Computed values

- Co (Fm-3m): WC magnetic moment per atom 1.61 μ_B/atom [observed: saturation moment per atom 1.7 μB (fcc, approximate value)]
- ScPb2SbO6 (Imm2), -0.8% biaxial strain in the (100) plane: PET-MAD-S 1.6 (machine-learned potential) cell volume per atom 13.4 Å³ per atom